First-principles data

formula  space group  theory  CBM effective mass [m_0]  lab value
chalcopyrite CuGaS2  I-42d  r2SCAN, without spin-orbit coupling, over all directions  0.19  electron mass = 0.13 m_e (phase-shift-difference)
orthorhombic Zr3WN6  Cmc2_1, orthorhombic  r2SCAN, without spin-orbit coupling, over all directions  1.07  -
orthorhombic Sr2CaWO6  Pmmn, orthorhombic  HSE06 with spin-orbit coupling where it matters, over all directions  1.17  -
orthorhombic Zr3O3N2  Cmcm, orthorhombic  HSE06 with spin-orbit coupling where it matters, over all directions  0.94  -
Nd3NS3  Pnma  r2SCAN+rVV10  0.53  -
monoclinic Bi4GeS7  C2/m, monoclinic  r2SCAN, over all directions  0.27  -
monoclinic ZnBe2Te3  Cc, monoclinic  r2SCAN, without spin-orbit coupling, over all directions  0.41  -
tetragonal Al2SnSe  I-42d, tetragonal  r2SCAN, without spin-orbit coupling, over all directions  0.37  -
monoclinic GaAl2N3  Cm, monoclinic  DFT (r2SCAN)  0.28  -
tetragonal Sr2SnO4  P4_2/ncm, tetragonal  HSE06 with spin-orbit coupling where it matters, over all directions  0.39  -
Mg2Ti3O8  P63mc  HSE06 with spin-orbit coupling where it matters, over all directions  2.71  -
orthorhombic Sr4(CN2)N2  Pnma, orthorhombic  r2SCAN, without spin-orbit coupling, over all directions  0.48  -
β-Al2TiO5  -  HSE06 with spin-orbit coupling where it matters, over all directions  2.78  -
monoclinic Be2GeSiN4  Pc, monoclinic  HSE06 with spin-orbit coupling where it matters, over all directions  0.53  -
BeO  P42/mnm  r2SCAN+rVV10  0.59  -
trigonal AlGeO3  P-31m, trigonal  HSE06 with spin-orbit coupling where it matters, over all directions  0.43  -